Calculated properties

At the RPBE level, the (221) surface of Ni3RhGe8 [Pm-3m] (no spin) shows a surface energy per unit area of 0.65 J/m2.

According to r2SCAN, the (0001) facet of lithium lead iodide (LiPbI₃) [R3̄] has a surface energy per unit area of 0.00 J/m2.

According to r2SCAN, chalcopyrite CuBSe₂(110) [I4̄2d] has a surface energy per unit area of 0.28 J/m2.

At the r2SCAN level, Pd₇W(112) [I4/mmm] shows a surface energy per unit area of 1.87 J/m2.

According to r2SCAN, Al₂HgSe₄(210) [Fd3̄m] has a surface energy per unit area of 0.41 J/m2.

According to r2SCAN, the (010) surface of Cs8Hg7NiH8F48 [Cm] (no spin) has a surface energy per unit area of 0.17 J/m2.

According to r2SCAN, the (21-31) surface of Sr2Pd12Ga7 [P-6] has a surface energy per unit area of 1.18 J/m2.

At the r2SCAN level, the (100) surface of Cu5Zn8 [I-43m] shows a surface energy per unit area of 1.49 J/m2.

At the r2SCAN level, the (111) surface of Ba3Y2F12 [P4/mbm] shows a surface energy per unit area of 0.63 J/m2.

According to r2SCAN, the (130) surface of CsRuS2 [C2/c] has a surface energy per unit area of 0.22 J/m2.

According to r2SCAN, Al₄InCuS₈(110) [F4̄3m] has a surface energy per unit area of 0.56 J/m2.

According to r2SCAN, CoMn₃(021) [Cmcm] has a surface energy per unit area of 1.97 J/m2.